{"compound": "nickel palladium silicide (Ni2PdSi)", "space_group": "Cmcm, No. 63", "method": "r²SCAN", "average Bader charge of Ni [e]": -0.16, "average Bader charge of Pd [e]": -0.37, "average Bader charge of Si [e]": 0.69}
{"compound": "BaPd3Al2", "space_group": "P6/mmm", "method": "r²SCAN", "average Bader charge of Ba [e]": 1.24, "average Bader charge of Pd [e]": -1.39, "average Bader charge of Al [e]": 1.47}
{"compound": "SrLa2Co3O9", "space_group": "P-1", "method": "r²SCAN+U", "average Bader charge of Sr [e]": 1.63, "average Bader charge of La [e]": 2.17, "average Bader charge of Co [e]": 1.60, "average Bader charge of O [e]": -1.20}
{"compound": "YFe2Ga intermetallic", "space_group": "Pmma, No. 51", "method": "r²SCAN", "average Bader charge of Y [e]": 1.57, "average Bader charge of Fe [e]": -0.33, "average Bader charge of Ga [e]": -0.91}
{"compound": "Tl2AgGeCl5", "space_group": "Cmc2_1, No. 36", "method": "r²SCAN+rVV10", "average Bader charge of Tl [e]": 0.75, "average Bader charge of Ag [e]": 0.56, "average Bader charge of Ge [e]": 1.16, "average Bader charge of Cl [e]": -0.65}
{"compound": "CoPt3 intermetallic", "space_group": "Cmmm, No. 65", "method": "r²SCAN", "average Bader charge of Co [e]": 0.70, "average Bader charge of Pt [e]": -0.23}
{"compound": "Ti5MoNi4 intermetallic", "space_group": "P4/mmm, No. 123", "method": "r²SCAN", "average Bader charge of Ti [e]": 1.26, "average Bader charge of Mo [e]": -1.15, "average Bader charge of Ni [e]": -1.29}
{"compound": "Ba4PdIn intermetallic", "space_group": "P2_1/m, No. 11", "method": "r²SCAN", "average Bader charge of Ba [e]": 0.94, "average Bader charge of Pd [e]": -1.74, "average Bader charge of In [e]": -2.02}
{"compound": "Ca2Zn2As3", "space_group": "C2/m", "method": "r²SCAN", "average Bader charge of Ca [e]": 1.43, "average Bader charge of Zn [e]": 0.49, "average Bader charge of As [e]": -1.28}
{"compound": "La14AlBi", "space_group": "P4/mmm", "method": "r²SCAN", "average Bader charge of La [e]": 0.23, "average Bader charge of Al [e]": -1.58, "average Bader charge of Bi [e]": -1.68}
{"compound": "hafnium gallium germanide (Hf4GaGe)", "space_group": "I422, No. 97", "method": "r²SCAN", "average Bader charge of Hf [e]": 0.79, "average Bader charge of Ga [e]": -1.45, "average Bader charge of Ge [e]": -1.72}
{"compound": "Mg4PdSn3 intermetallic", "space_group": "P4/mmm, No. 123", "method": "r²SCAN", "average Bader charge of Mg [e]": 1.51, "average Bader charge of Pd [e]": -1.98, "average Bader charge of Sn [e]": -1.36}
{"compound": "TiNbPd14 intermetallic", "space_group": "P4/mmm, No. 123", "method": "r²SCAN", "average Bader charge of Ti [e]": 1.61, "average Bader charge of Nb [e]": 1.57, "average Bader charge of Pd [e]": -0.23}
{"compound": "AuGeTe2", "space_group": "Pmm2, No. 25", "method": "r²SCAN+rVV10", "average Bader charge of Au [e]": -0.24, "average Bader charge of Ge [e]": 0.39, "average Bader charge of Te [e]": -0.08}
{"compound": "rubidium silver tantalum selenide (Rb2AgTaSe4)", "space_group": "Fddd, No. 70", "method": "r²SCAN+rVV10", "average Bader charge of Rb [e]": 0.82, "average Bader charge of Ag [e]": 0.21, "average Bader charge of Ta [e]": 1.77, "average Bader charge of Se [e]": -0.91}
{"compound": "KPu2F8", "space_group": "C2/m", "method": "r²SCAN+U", "average Bader charge of K [e]": 0.92, "average Bader charge of Pu [e]": 2.62, "average Bader charge of F [e]": -0.77}